DFT results

SrIn₂P₂ (space group R-3m), (11-20) slab, film thickness 8.2 Å by HSEsol => calculated E_gap 0.98 eV
Ta₄RhGa (space group I422) by GGA-PBEsol => electronic density of states near the Fermi level (within about 0.4 eV) 0.872 states/eV per atom
ZrAu₂ (space group I4/mmm), (100) slab, film thickness 8.9 Å by HSE06 hybrid DFT => calculated E_gap 0.00 eV
NiAl₆ (space group R-3), (10-11) slab, film thickness 13.8 Å by DFT-LDA => electronic density of states near the Fermi level (within about 0.2 eV) 0.385 states/eV per atom